Calculated properties

[r²SCAN] Ir (Fm-3m), B migration by the interstitial mechanism, at the highest saddle for diffusion in three dimensions, B next to 4 Ir: shortest B-Ir distance = 1.89 Å, distance of B from the nearest ideal Ir site = 1.59 Å, length of B's hop = 1.66 Å